Simulation summary

With B2GP-PLYP-D3(BJ)//ωB97X-D3(BJ), we obtain for gaseous W(CO)(N2) (name: carbonyl(dinitrogen)tungsten) (remark: not checked against measurements) a vertical detachment energy of the anion of 1.59 eV. Calculations on gaseous CF2=C=CF2 (name: tetrafluoroallene) with B2GP-PLYP-D3(BJ)//ωB97X-D3(BJ) (remark: not checked against measurements) yield a vertical detachment energy of the anion of 1.80 eV. Calculations on gaseous MnI3 (name: manganese triiodide) with ωB97M-V//ωB97X-D3(BJ) (remark: not checked against measurements; includes a large, rough spin-orbit shift; spin-contaminated; probably a little low, as the bonds to iodine come out too short) yield a vertical detachment energy of the anion of 4.83 eV. Calculations on gaseous OsF4 (name: osmium tetrafluoride) with r2SCAN-D4//ωB97X-D3(BJ) (remark: not checked against measurements) yield a vertical detachment energy of the anion of 3.90 eV. With r2SCAN-D4//ωB97X-D3(BJ), we obtain for gaseous ZrMe (name: methylzirconium) (remark: not checked against measurements) a vertical detachment energy of the anion of 0.73 eV. With r2SCAN-D4//ωB97X-D3(BJ), we obtain for gaseous iPr (name: isopropyl radical) (remark: not checked against measurements; more diffuse functions might bind the anion more; the ion is at best metastable) a vertical detachment energy of the anion of 0.01 eV. With CCSD(T)//ωB97X-D3(BJ), we obtain for gaseous SiMe3I (name: iodotrimethylsilane) (remark: not checked against measurements; the ion is at best metastable) an E(neutral) − E(anion) at the optimised anion geometry (weakly bound fragments) of 3.32 eV. Calculations on gaseous Ir(MeCp)(CO) (name: carbonyl(methylcyclopentadienyl)iridium) with ωB97M-V//ωB97X-D3(BJ) (remark: not checked against measurements) yield a vertical detachment energy of the anion of 1.71 eV. Calculations on gaseous C2F2 (name: difluoroacetylene) with ωB97M-V//ωB97X-D3(BJ) (remark: not checked against measurements; spin-contaminated) yield a vertical detachment energy of the anion of 2.29 eV. Calculations on gaseous MoO(OMe)2 (name: dimethoxooxomolybdenum) with B2GP-PLYP-D3(BJ)//ωB97X-D3(BJ) (remark: not checked against measurements) yield a vertical detachment energy of the anion of 1.15 eV. Calculations on gaseous PtMe2(cod) (name: (1,5-cyclooctadiene)dimethylplatinum) with r2SCAN-D4//ωB97X-D3(BJ) (remark: not checked against measurements; more diffuse functions might bind the anion more; the ion is at best metastable) yield a vertical detachment energy of the anion of 0.18 eV. Calculations on gaseous FeI2(CO)3 (name: tricarbonyldiiodoiron) with B2GP-PLYP-D3(BJ)//ωB97X-D3(BJ) (remark: not checked against measurements; the double hybrid and the other functionals disagree; probably a little low, as the bonds to iodine come out too short) yield a vertical detachment energy of the anion of 4.45 eV. Calculations on gaseous BCl2(NEt2) (name: dichloro(diethylamino)borane) with B2GP-PLYP-D3(BJ)//ωB97X-D3(BJ) (remark: not checked against measurements; the ion is at best metastable) yield a vertical detachment energy of the anion of 0.57 eV. With r2SCAN-D4//ωB97X-D3(BJ), we obtain for gaseous CH2OH (name: hydroxymethyl radical) (remark: not checked against measurements; the ion is at best metastable) a vertical detachment energy of the anion of 0.40 eV. Calculations on gaseous NiO2 (name: nickel dioxide) with PBE0-D3(BJ)//ωB97X-D3(BJ) (remark: not checked against measurements; the double hybrid and the other functionals disagree; a ground state's spin is unsure) yield a vertical detachment energy of the anion of 3.20 eV. With ωB97M-V//ωB97X-D3(BJ), we obtain for gaseous RhF (name: rhodium monofluoride) (remark: not checked against measurements; a ground state's spin is unsure; not a one-electron transition, so may not be a spectrum's first strong band) a vertical detachment energy of the anion of 1.22 eV.